Calculated properties

ordered ZnSe0.8S0.2 [R3m] by r2SCAN => incompressibility 68 GPa
strontium carbonate [P2_1/m] by r2SCAN => valence-band separation E_v1 − E_v2 0.37 eV
C18H18Br2O10 [P-1] by r2SCAN+rVV10 => formation energy from the elements -0.45 eV atom⁻¹
BiGa3In2 [C2/m] by r2SCAN => N(E_F) including spin-orbit coupling 0.37 per eV per atom
Ni4HoAs2 [P4_2/mnm] by r2SCAN => absorption cross section per unit volume of a small sphere in water from 400 to 700 nm 21 μm²/μm³, absorption cross section per unit volume of a small sphere in water from 700 to 1350 nm 6.6 μm²/μm³
In4Ag5Sr2 [Fmmm] by r2SCAN => formation energy from the elements -0.27 eV atom⁻¹
CoCaC [P2_1/c] by r2SCAN => size of the Co NMR quadrupolar coupling C_Q 52.4 MHz, frequency of the uppermost Co NQR line 10.1 MHz, electric field gradient V_zz at C 3.14 ×10²¹ V/m², quadrupole asymmetry parameter for carbon 0.78
La4GeBiSe2 [P2/m] by r2SCAN+rVV10 => E_F-referenced center of mass of the occupied Se 4p partial DOS -4.06 eV
Al5IrCo4 [P4/mmm] by r2SCAN => average volume per atom 11.8 Å³/atom
C22H30N12O8Zn [P-1] by r2SCAN+rVV10 shifted to the HSE06 gap => direct absorption edge (α = 1 μm⁻¹) 4.51 eV, theoretical absorption threshold measured from the band-gap energy 0.05 eV, direct absorption edge (α = 10 μm⁻¹) 4.54 eV, direct optical absorption coefficient α at λ = 589 nm 0.00 per μm, theoretical maximum power conversion efficiency of a 0.5 μm thick solar cell from direct absorption 0.0 %
SnSiO3 [R-3] by r2SCAN+rVV10 => incompressibility 54 GPa
ErTl3I6 [C2] by r2SCAN+rVV10 shifted to the HSE06 gap (remark: 4f levels left out) => direct absorption edge (α = 1 μm⁻¹) 3.76 eV, theoretical absorption threshold measured from the band-gap energy 0.52 eV, direct absorption edge (α = 10 μm⁻¹) 3.89 eV, direct optical absorption coefficient α at λ = 589 nm 0.00 per μm, theoretical maximum power conversion efficiency of a 0.5 μm thick solar cell from direct absorption 0.6 %
Y3RuIr2 [P-3m1] by r2SCAN => L* value 73, color coordinate a* 8, CIE 1976 b* coordinate 14, C* 16
Al2NiY [Cmcm] by r2SCAN => absorption cross section per unit volume of a small sphere in water from 400 to 700 nm 18 μm²/μm³, absorption cross section per unit volume of a small sphere in water from 700 to 1350 nm 4.9 μm²/μm³
Ta2Li8O9 [P-1] by HSE06 => theoretical band-gap energy 5.59 eV
UTlO3Cl [P2_1/m] by r2SCAN+rVV10 => electron effective mass along b 7.9 m_0